formula & symmetry & system & method & result & observed \\
\hline
NaLiV₂O₆ & #5 & NSP calculation & r2SCAN & mass density 2.88 g/cm^3; energy of cohesion 5.41 eV/atom & - \\
IrSiAs & #31 & - & r2SCAN+rVV10 & mass density 10.11 g/cm^3; signed distance to the hull of all other phases (positive above) 80 meV per atom; energy of cohesion 5.67 eV/atom & - \\
(ClO₂)RuF₆ & #13 & - & r2SCAN+rVV10 & mass density 3.45 g/cm^3; signed distance to the hull of all other phases (positive above) -37 meV per atom; energy of cohesion 3.24 eV/atom & - \\
Na₅U₃O₁₂ & #148 & NSP calculation & r2SCAN & mass density 5.92 g/cm^3; energy of cohesion 5.52 eV/atom; DOS(E_F) 0.761 per eV per atom & - \\
9R-CsNiF₃ & - & - & r2SCAN+U & mass density 5.09 g/cm^3; signed distance to the hull of all other phases (positive above) -10 meV per atom & - \\
Rb2Pt3Se4 & Fddd & - & r2SCAN+rVV10 & mass density 7.43 g/cm^3; signed distance to the hull of all other phases (positive above) 13 meV per atom; energy of cohesion 4.19 eV/atom & - \\
Ba₃CrS₅ & #193 & - & r2SCAN & mass density 4.62 g/cm^3; energy of cohesion 4.57 eV/atom; DOS(E_F) 0.07 per eV per atom & - \\
K₂FeF₆ & #139 & - & PBE & mass density 2.77 g/cm^3; energy of cohesion 3.95 eV/atom & - \\
OsAlSi & P213 & - & PBE & mass density 8.42 g/cm^3; signed distance to the hull of all other phases (positive above) 304 meV per atom; energy of cohesion 5.65 eV/atom; DOS(E_F) 0.46 per eV per atom & - \\
LiMnO₄ & #63 & - & r2SCAN+U & mass density 2.93 g/cm^3 & - \\
Na₃MnNbO₅ & #2 & - & r2SCAN+U & mass density 4.22 g/cm^3; signed distance to the hull of all other phases (positive above) 28 meV per atom & - \\
MnSO₄ & #2 & - & r2SCAN+U & mass density 3.51 g/cm^3; signed distance to the hull of all other phases (positive above) 20 meV per atom & MnSO4 (α, Cmcm): density 3.47 g/cm³ (X-ray density, from lattice constants) \\
K3RuO4 & P-1 & - & r2SCAN & mass density 3.44 g/cm^3; energy of cohesion 4.00 eV/atom & - \\
TmO(OH) & Pmn21 & - & optB86b-vdW & mass density 7.63 g/cm^3; signed distance to the hull of all other phases (positive above) 34 meV per atom & - \\
Gd6MnSn2 & P-62m & - & PBE & mass density 7.92 g/cm^3; signed distance to the hull of all other phases (positive above) 14 meV per atom; energy of cohesion 4.01 eV/atom; DOS(E_F) 0.87 per eV per atom & - \\
LiCuMgF₆ & #163 & - & r2SCAN & mass density 3.86 g/cm^3; signed distance to the hull of all other phases (positive above) 28 meV per atom; energy of cohesion 4.09 eV/atom & - \\
Rb2MgSiS4 & Fddd & - & r2SCAN+rVV10 & mass density 2.61 g/cm^3; signed distance to the hull of all other phases (positive above) 12 meV per atom; energy of cohesion 3.98 eV/atom & - \\
NiMn₂Cl₆ & #2 & - & r2SCAN+U & mass density 3.25 g/cm^3 & - \\
CrHfTaO₆ & #43 & - & PBE & mass density 7.23 g/cm^3; signed distance to the hull of all other phases (positive above) 34 meV per atom; energy of cohesion 6.93 eV/atom & - \\
TlCl₃ & #12 & - & r2SCAN+rVV10 & mass density 4.66 g/cm^3; signed distance to the hull of all other phases (positive above) -76 meV per atom; energy of cohesion 2.51 eV/atom & density 4.7 g/cm³ (298 K), cohesive energy 2.23 eV per atom (heats of formation) \\
TiVH₄ & #123 & NSP calculation & r2SCAN & mass density 4.31 g/cm^3; energy of cohesion 3.50 eV/atom; DOS(E_F) 0.47 per eV per atom & - \\
TlAsS2 & P21/c & - & r2SCAN & mass density 5.26 g/cm^3; signed distance to the hull of all other phases (positive above) -18 meV per atom; energy of cohesion 3.05 eV/atom & density 5.53 g/cm³ (lorandite, calculated from cell, X-ray) \\
ThIrAl & #189 & - & r2SCAN & mass density 12.10 g/cm^3; signed distance to the hull of all other phases (positive above) -70 meV per atom; energy of cohesion 6.58 eV/atom; DOS(E_F) 0.52 per eV per atom & - \\
TiB & Pnma & - & r2SCAN & mass density 4.60 g/cm^3; signed distance to the hull of all other phases (positive above) -24 meV per atom; energy of cohesion 6.33 eV/atom; DOS(E_F) 0.45 per eV per atom & density 4.56 g/cm³ (orthorhombic, theoretical (X-ray) density), cohesive energy 279 kcal/mol (298 K) \\
Cs₃Ag₃Sb₂ & #166 & - & r2SCAN+rVV10 & mass density 5.54 g/cm^3; signed distance to the hull of all other phases (positive above) -12 meV per atom; energy of cohesion 2.60 eV/atom & - \\
CsMoP₂Te₇ & #5 & - & r2SCAN & mass density 4.61 g/cm^3; signed distance to the hull of all other phases (positive above) 226 meV per atom; energy of cohesion 2.78 eV/atom & - \\
Gd₅Pd₂ & #15 & - & r2SCAN & mass density 8.36 g/cm^3; signed distance to the hull of all other phases (positive above) 22 meV per atom; energy of cohesion 4.53 eV/atom; DOS(E_F) 0.78 per eV per atom & - \\
Pd₃PbBiS₂ & #166 & - & r2SCAN & mass density 9.18 g/cm^3; DOS(E_F) 0.256 per eV per atom & - \\
U₃ON₂ & #139 & NSP calculation & r2SCAN & mass density 14.86 g/cm^3; energy of cohesion 6.46 eV/atom; DOS(E_F) 3.589 per eV per atom & - \\
LaMgPtSn & #216 & - & PBE & mass density 8.68 g/cm^3; energy of cohesion 4.21 eV/atom; DOS(E_F) 0.53 per eV per atom & - \\
Ba₂SrY₄O₉ & #161 & - & r2SCAN & mass density 5.37 g/cm^3; signed distance to the hull of all other phases (positive above) 11 meV per atom; energy of cohesion 6.49 eV/atom & - \\
CsNa₂Pb₂F₇ & #139 & - & r2SCAN & mass density 5.18 g/cm^3; signed distance to the hull of all other phases (positive above) 64 meV per atom; energy of cohesion 3.91 eV/atom & - \\